Crystal, Space group, System, Theory, Remark, Electron effective mass m* [m_0]
Sn2Pb2Ge4SeS7, Cm, -, rVV10, -, 0.34
Li3Ga2AlS5O, #8, -, WC, doubtful, 0.64
double perovskite K2AgSbCl6, -, -, PBEsol+D3, -, 0.35
3R-moly disulfide, #160, "two-dimensional structure, 4L", r2SCAN+D3(BJ)-ATM, -, 0.43
Hf2SnGeO8, #71, -, r²SCAN, -, 0.36
Ge4SnSiN8, #160, -, GGA-PBE, -, 0.46
PdAsP, #9, -, GGA-PBE, -, 0.30
K4Na4Si3GeAs8, #5, -, GGA-PBE, doubtful, 0.92
TiSnGe4O12, #5, -, r²SCAN, doubtful, 0.77
Mg2CdHg3Te6, #5, -, PBE+D3, -, 0.07
MgCdI4, #12, -, rVV10, -, 0.47
Sn2PbGe5Te2Se6, #8, -, LDA, -, 0.27
WMoTe4, Cm, -, GGA-PBEsol, doubtful, 0.45
MgCdIn4O8, #216, -, revPBE+D3(BJ), -, 0.21
Sb4SeS3I4, Pm, -, RPBE, -, 0.42
Si2Se3S, #8, -, PBE+D3(BJ), -, 0.65